We ran DFT-HSE06 on RbTlCeF6 (P42nm) and found that its computed smallest direct band-gap energy Eg,dir is 3.61 eV, its computed band-gap energy (incl. SOC) is 3.51 eV and its computed SOC-corrected minimum direct gap is 3.51 eV.
We ran DFT-r2SCAN on FeEu2H6 (No. 225) and found that its electron density-of-states effective mass is 2.6 m_0, its 300 K effective density of conduction-band states NC is 1.1e+20 cm⁻³, its gap to the next-higher conduction band in the same spin channel is 0.46 eV, its spin splitting between the conduction band edges is 0.24 eV, its valence-band density-of-states effective mass is 45 m_0 and its Nv at 300 K is 7.5e+21 cm⁻³.